We ran r2SCAN meta-GGA on the (10-14) surface of Cs$_{2}$W$_{6}$Br$_{3}$Cl$_{11}$ in No. 146 (remark: perhaps lowered by a distortion) and found that its surface energy is 0.09 J/m2.

We ran r2SCAN+rVV10 on GaAl$_{3}$N$_{4}$ in No. 156 and found that its formation energy is -1.43 eV/atom.

When LaCoTeO$_{6}$ in No. 182 is calculated with HSE06 hybrid DFT, the computed band gap is 4.62 eV.

When the (321) surface of AgTe$_{3}$ in No. 229 is calculated with r2SCAN+rVV10, the surface energy is 0.44 J/m2.